rhombohedral SrGeF in R-3m, rhombohedral was studied in HSE06, where its calculated lowest direct bandgap equals 1.106 eV.
tetragonal BeCd2SeTe2 (100) in I-4m2, tetragonal (10.6 Å film) was studied in HSE06, where its calculated lowest direct bandgap equals 2.085 eV.
NbRuAu in Cmcm was studied in r²SCAN, where its average volume per atom equals 16 Å^3/atom.
monoclinic TaW2Mo8 (110) in C2/m, monoclinic (4.1 Å film) was studied in r²SCAN, where its surface formation energy equals 3.3 J/m².
rhombohedral Ti4TaNb3Ru8 in R-3m, rhombohedral was studied in HSE06, where its formation energy from the elements equals -0.7 eV per atom.
tetragonal Rb2PdH2 in I4/mmm, tetragonal was studied in LDA, where its calculated energy band gap equals 1.0 eV.
Within vdW-DF-cx, tetragonal NaAg4Cl5 (100) in I4/mmm, tetragonal (3.9 Å film) is found to have an IP of 5.8 eV.
A neutral C interstitial in monoclinic Zr4SiC2 in P2_1/m, monoclinic (28-atom cell) was studied in SOGGA, where its DOS within ~0.4 eV of E_F equals 0.451 states/eV per atom.
The neutral Cl vacancy in tetragonal Cs2RuCl2Br4 in I4/mmm, tetragonal (36-atom cell) was studied in HSE06, where its total magnetic moment per cell equals 7 μB and its maximum atom-resolved spin moment equals 1.389 μB.
Within HSE03, As on the Te site in tetragonal Mg2SiTe4 in I-42m, tetragonal (1 in 20) is found to have a calculated largest gap near E_F of 1.190 eV, a calculated E_LUMO − E_HOMO of 1.190 eV, a total magnetic moment per cell of 1 μB and a maximum atom-resolved spin moment of 0.365 μB.
A neutral V vacancy (next to 2 Rh and 6 V) in V8Rh in I4/mmm (27-atom cell, Rh-rich) was studied in GGA-PBEsol, where its formation energy E_f equals 2.8 eV.
Tl2Cu2ZrS4 in C2/m was studied in PET-MAD-S 1.6 (machine-learned potential), where its average volume per atom equals 21 Å^3/atom.
monoclinic HfGe2 in C2/c, monoclinic was studied in HSE06, where its DOS within ~0.4 eV of E_F equals 0.239 states/eV per atom.
Within r²SCAN, a (10-10) film of Ni2Zn2Ge (about 14 Å thick (on the ordered crystal's own axes), with Pt for the outermost Ni) is found to have a DOS within ~0.2 eV of E_F of 0.400 states/eV per atom.
I on the Te site (site 1 of 6) in monoclinic Sn3Ge5Se2Te6 in Cm, monoclinic (1 in 18) was studied in GGA-PBEsol, where its substitution energy equals 0.2 eV.
Within HISS, TiCr2TeS5 in Cm is found to have a maximum atom-resolved spin moment of 2.932 μB.
Within r²SCAN+rVV10, the (110) surface of Ni2AgAl3 in P4/mmm (6.1 Å film) is found to have a surface formation energy of 1.7 J/m².
Within GGA-PBEsol, tetragonal Ti3Ir2Pd (101) in P4/mmm, tetragonal (11.1 Å film) is found to have a surface formation energy of 2.5 J/m².
Within PBEsol+DMFT, orthorhombic TaNbW2Co12 in Fmm2, orthorhombic is found to have a largest screened d-shell local moment in the paramagnetic phase of 0.366 μB, an instantaneous d-shell moment (maximum over sites) of 1.734 μB and a quasiparticle mass renormalisation of 1.551.
Measurements on WO3 (P21/c) find a band gap of 2.7 eV (n-type). Within r²SCAN+rVV10, tetragonal WO3 in P-42_1m, tetragonal is found to have a calculated largest gap near E_F of 1.615 eV and a calculated E_LUMO − E_HOMO of 1.615 eV.
Within HSE06, tetragonal La4InTe3 (100) in I4/mmm, tetragonal (16.0 Å film) is found to have a work function of 3.1 eV.
Within GGA-PBEsol, hexagonal RuCu (11-20) in P-6m2, hexagonal (6.5 Å film) is found to have a work function of 4.7 eV.
Sn substituting for As in B4P2AsSb in Cm (1 in 4) was studied in revTPSS (remark: doubtful: it includes the strain energy of another functional's geometry), where its substitution energy equals 1.7 eV.
orthorhombic Mg2FeGa3 (110) in Cmcm, orthorhombic (9.0 Å film) was studied in PET-OMat-S (machine-learned potential), where its surface formation energy equals 0.7 J/m².